Simulation summary

| Crystal | Case | Theory | Remark | Result |
|---|---|---|---|---|
| amorphous SiO2 with 4.1 OH per nm² | reaction O-H* + Hf(MeCp)2Me(OMe) → O-Hf(MeCp)2Me* + MeOH (Hf(MeCp)2Me(OMe) = methoxo(methyl)bis(methylcyclopentadienyl)hafnium) at a full inhibitor layer of bis(dimethylamino)dimethylsilane (bound by SiMe2(NMe2)2 + H* → SiC4H12N* + C2H7N; 2.1 per nm²), less one molecule per cell,, 1.45 nm² cell, gas at 10 Pa | transition-state theory on rev-vdW-DF2//r2SCAN+rVV10 | not checked against measurements; one patch of a glass that a learned potential made; the reference layer relaxed to a lower form; the slab has a lower form; with estimated vibrations | Ea(from adsorbed state, 250 °C) in the Arrhenius rate law 0.81 eV; log10(k/s⁻¹) from the adsorbed state at 250 °C 3.3; common logarithm of the rate coefficient for the reverse process (per second) at 250 °C 12.0; log10 of the reaction probability per surface collision at 250 °C -8.3 |
| pristine Ru(0001) | reaction [C5H7O2]* + MoCl5 → Cl* + [C5H7O2]MoCl4* at a full inhibitor layer of acetylacetone (enol) (bound by Hacac → C5H7O2* + ½ H2; 2.5 per nm²), 1.57 nm² cell, gas at 10 Pa | transition-state theory on optB88-vdW//r2SCAN+rVV10 | not checked against measurements; from a constrained structure, not a true saddle; the adsorbed precursor is ionized, so this holds only at about one per cell; the top may be a constrained point on the way into the layer; with estimated vibrations | Ea(from adsorbed state, 400 °C) in the Arrhenius rate law 0.60 eV; log10(k/s⁻¹) from the adsorbed state at 400 °C 7.7; log10(forward TOF / s⁻¹) at 400 °C, without the back reaction 4.1 |
| amorphous Si3N4, surface groups: 4.3 NH2/nm² + 4.3 NH/nm² | reaction [C2H3O2]* + Mo(cht)(CO)3 → [C2H3O2]Mo(cht)(CO)2* + CO (Mo(cht)(CO)3 = tricarbonyl(cycloheptatriene)molybdenum) at a full inhibitor layer of acetic acid (bound by AcOH + NH2* → C2H3O2* + NH3; 4.3 per nm²), less one molecule per cell,, 1.16 nm² cell, gas at 10 Pa | transition-state theory on HSE06-D3(BJ)//r2SCAN+rVV10 | not checked against measurements; an unconfirmed saddle; its edge-sharing tetrahedra may be unusually reactive; one patch of a glass that a learned potential made; the slab has a lower form; with estimated vibrations | Ea(from adsorbed state, 250 °C) in the Arrhenius rate law 1.67 eV; log10(k/s⁻¹) from the adsorbed state at 250 °C -3.4; common logarithm of the rate coefficient for the reverse process (per second) at 250 °C 5.2; log10 of the reaction probability per surface collision at 250 °C -13.9 |
| amorphous Al2O3 surface with an OH density of 7.2 nm⁻² | reaction C3H9OSi* + H2 → C3H10OSi + H* at a full inhibitor layer of chlorotrimethylsilane (bound by SiMe3Cl + H* → SiC3H9* + HCl; 2.7 per nm²), 1.11 nm² cell, gas at 10 Pa | transition-state theory on ωB97M-V//r2SCAN+rVV10 | r2SCAN+rVV10 missed its lab check on layers' densities and losses; one patch of a glass that a learned potential made; the slab has a lower form | Ea(from adsorbed state, 250 °C) in the Arrhenius rate law 1.79 eV; log10(k/s⁻¹) from the adsorbed state at 250 °C -5.8; log10 of the reaction probability per surface collision at 250 °C -20.3 |
| amorphous HfO2 surface with an OH density of 6.7 nm⁻² | reaction C3H9OSi* + H2 → C3H10OSi + H* at a full inhibitor layer of (dimethylamino)trimethylsilane (bound by SiMe3(NMe2) + H* → SiC3H9* + C2H7N; 2.5 per nm²), 1.19 nm² cell, gas at 10 Pa | transition-state theory on optB88-vdW//r2SCAN+rVV10 | r2SCAN+rVV10 missed its lab check on layers' densities and losses; one patch of a glass that a learned potential made | Ea(from adsorbed state, 250 °C) in the Arrhenius rate law 1.73 eV; log10(k/s⁻¹) from the adsorbed state at 250 °C -6.4; common logarithm of the rate coefficient for the reverse process (per second) at 250 °C 12.3; log10 of the reaction probability per surface collision at 250 °C -19.1 |
| pristine W(110) | reaction Hf(NMe2)4 → C8H23HfN4* + H* (by C-H scission; Hf(NMe2)4 = tetrakis(dimethylamido)hafnium) at a full inhibitor layer of trimethoxy(phenyl)silane (bound by SiPh(OMe)3 → SiC9H13O3* + ½ H2; 1.3 per nm²), 1.48 nm² cell, gas at 10 Pa | transition-state theory on optB88-vdW//r2SCAN+rVV10 | not checked against measurements; with estimated vibrations | Ea(from adsorbed state, 250 °C) in the Arrhenius rate law 0.82 eV; log10(k/s⁻¹) from the adsorbed state at 250 °C 0.6; log10 of the reaction probability per surface collision at 250 °C -7.0 |